Calculated properties

formula & system & functional & remark & result \\
\hline
amorphous multicomponent oxide with In, Ga and Zn cations in a mole ratio of 4:1:1 & O atom (bonded to 3 In and 1 Zn; 3.34 Å from the defect) at interstitial H (charge +1; as a hydroxyl; nearest metals In at 2.5 Å, In at 2.6 Å, In at 2.8 Å, Ga at 3.1 Å and In at 3.1 Å) & HSE06 on r2SCAN geometries & such values missed their lab check; a learned potential made the glass & ¹⁷O QCC (C_Q) 3.08 MHz \\
a-InGaZnO4 (low density, 5.53 g/cc) & O atom (bonded to 2 Ga and 2 Zn; 3.79 Å from the defect) at an O vacancy holding one H (charge +1; as H on metal; the missing O was bonded to 1 In and 2 Zn; nearest metals Zn at 1.5 Å, Zn at 1.6 Å, In at 2.5 Å, Ga at 2.9 Å and Zn at 3.4 Å) & LAK on r2SCAN geometries & such values missed their lab check; a learned potential made the glass & ¹⁷O QCC (C_Q) -2.27 MHz \\
amorphous multicomponent oxide with In, Ga and Zn cations in a mole ratio of 1:2:1 & O atom (bonded to 2 Ga and 1 Zn; to 1 In and 2 Ga without the defect; 2.58 Å from the defect) at an O vacancy (charge +2; the missing O was bonded to 2 Ga and 1 Zn; nearest metals Zn at 2.2 Å, Ga at 2.3 Å, Ga at 2.6 Å, Zn at 3.3 Å and Zn at 3.5 Å) & r2SCAN & such values missed their lab check; a learned potential made the glass & ¹⁷O QCC (C_Q) 4.53 MHz; electric-field-gradient (EFG) asymmetry η 0.67 \\
amorphous multicomponent oxide with In, Ga and Zn cations in a mole ratio of 3:1:2 & O atom (neighbours Ga at 1.83 Å (which has 5 O), In at 2.09 Å (5 O), In at 2.10 Å (5 O); 3.17 Å from the defect) at an O vacancy holding one H (charge +1; as H on metal; the missing O was bonded to 4 In; nearest metals In at 2.0 Å, In at 2.3 Å, In at 2.4 Å, In at 2.4 Å and In at 3.4 Å) & LAK on r2SCAN geometries & such values missed their lab check; a learned potential made the glass; the structure isn't a minimum in HSE06; includes a lasting rearrangement of the glass & ¹⁷O QCC (C_Q) 3.80 MHz; electric-field-gradient (EFG) asymmetry η 0.15 \\